[r2SCAN+rVV10] GaN:Be,Zr (25 and 25 cat%, respectively), layered hexagonal structure with the layers fixed flat, cell and ions relaxed to zero stress, single Ga24Be12Zr12N48 SQS cell (remark: not checked against measurements): energy relative to the wurtzite phase = 221.6 meV per formula unit
[r2SCAN+rVV10] B1-phase ZnO with Li occupying 16.7% and Y occupying 16.7% of cation sites, cell and ions relaxed to zero stress, single Zn32Li8Y8O48 SQS cell (remark: this method missed its lab check): energy relative to the wurtzite phase = -0.2 meV per formula unit
[DFT (r2SCAN)] layered hexagonal (held flat) Al0.67Sc0.33N with Mg on 4.17% of the cation sites and Si on 4.17% of the cation sites, stress-free, one quasi-random Al28Sc16Si2Mg2N48 cell (remark: not checked against measurements): energy relative to the wurtzite phase = 84.7 meV per formula unit
[DFT (PBEsol)] layered hexagonal (held flat) Al0.75Sc0.25N with C on 4.17% of the anion sites and O on 4.17% of the anion sites, cell and ions relaxed to zero stress, single Al36Sc12C2N44O2 SQS cell (remark: not checked against measurements): energy relative to the wurtzite phase = 78.3 meV per formula unit